compound  space group  method  formation energy [eV/atom]  experiment
Sn<sub>2</sub>Sb<sub>2</sub>Se<sub>5</sub>  Pnma  hybrid DFT (HSE06)  -0.32  Sn2Sb2Se5 (phase not stated): formation enthalpy -338.6 kJ/mol, or -0.3899 eV/atom (298 K, EMF)
Ac<sub>4</sub>Ir<sub>2</sub>I  R-3m  r²SCAN+D4  -0.95  -
In<sub>2</sub>GaS<sub>4</sub>  Fd-3m  DFT (r2SCAN)  -0.67  -
Hf2BC  Cmcm  DFT (r2SCAN)  -0.95  -
Sc2HgO4  Fd-3m  r²SCANh  -2.85  -
Hg<sub>3</sub>TeS<sub>2</sub>  C2  r²SCAN+rVV10  -0.19  -
RhV2S4  C2/m  DFT (r2SCAN)  -1.03  -
SrMg<sub>2</sub>P<sub>2</sub>  P-3m1  DFT (r2SCAN)  -1.16  -
ZnInGaTe<sub>4</sub>  I-4  r²SCANh  -0.53  -
In<sub>11</sub>S<sub>16</sub>  P-4m2  DFT (r2SCAN)  -0.75  -
Rb2AgAs  Cmcm  r²SCAN+rVV10  -0.46  -
Sc<sub>5</sub>Hf<sub>5</sub>Ge<sub>6</sub>  Amm2  DFT (r2SCAN)  -0.81  -
iron distannide  I4/mcm  DFT (r2SCAN)  0.13  -
Ti2FeSi2  C2/m  r²SCAN+rVV10  -0.66  -
BiGeTe<sub>3</sub>  R-3  r²SCAN+D4  -0.20  -
Hf<sub>3</sub>GeC<sub>2</sub>  P6<sub>3</sub>/mmc  DFT (r2SCAN)  -0.98  -